Simulation summary

r2SCAN+U gives LiMnVO4(010) surface (No. 63) an ionization potential of 6.92 eV.
r2SCAN+rVV10 gives CdSnBiAs (No. 9) a calculated E_gap of 0.00 eV.
DFT-r2SCAN predicts that TbNi4Cd (No. 216) has an average volume per atom of 14.1 Å³ per atom.
DFT-r2SCAN predicts that LaCuS2 (P21/c) has a ΔHf of -1.69 eV/atom.
DFT-HSE06 gives RbBO2 (No. 167) a calculated E_gap of 5.72 eV.
PET-MAD, on structures that it relaxed and DFT didn't gives cubic perovskite BaNbO3(100) surface (remark: on the BaO side of (100), with the saddle 1.09 eV below the gas) a MLIP activation barrier Ea for H2O dissociation from the gas phase at MLIP-optimized geometries of 0.00 eV.
r2SCAN+rVV10 predicts that scheelite-type KReO4 has a net spin moment of 0.00 Bohr magnetons per atom.
HSE06+D3 predicts that Na2TiBr6 (R-3) has a calculated smallest direct band-gap energy Eg,dir of 2.63 eV, a calculated band gap including spin-orbit coupling of 2.52 eV, a density of 3.90 g/cm³ and a decomposition energy (negative if stable) of 14 meV/atom.
r2SCAN+rVV10 predicts that Ge2SiSe6(116) surface (No. 122) (remark: may be polar) has an E_surf of 0.60 J m-2.
DFT-r2SCAN gives Hf2TiN(10-10) surface (No. 194) (slab: large) an energy of hydrogen adsorption with the regularized-restored SCAN (r²SCAN) functional of -1.35 eV, an energy of sulfur adsorption with the regularized-restored SCAN (r²SCAN) functional of -4.40 eV and a r²SCAN adsorption energy difference ΔE_H* − ΔE_S* of 3.06 eV.
r2SCAN+rVV10 predicts that K3ScSb2 (No. 72) has a bulk modulus B0 of 16 GPa.
DFT-HSE06 gives Cu2SiSe2S (No. 36) a calculated E_gap of 1.89 eV.
DFT-PBEsol gives LuRu3B2 (No. 191) a rigidity modulus of 118 GPa and a Young's modulus E of 305 GPa.
r2SCAN+rVV10 gives BaPtSn3 (No. 65) an average volume per atom of 27.8 Å³ per atom.
DFT-r2SCAN gives Ti3C2P(10-10) surface (No. 194) (remark: on (10−10), O next to Ti, H to C and Ti) an Ea(H2O* dissociation, r2SCAN) of 0.55 eV and a TS energy for H2O bond scission calculated with the r2SCAN meta-GGA of -0.3 eV.
r2SCAN+U, scaled to measurement predicts that akimotoite (MgSiO3) (R-3) has a Mn²⁺ emission energy (r2SCAN+U) of 1.77 eV.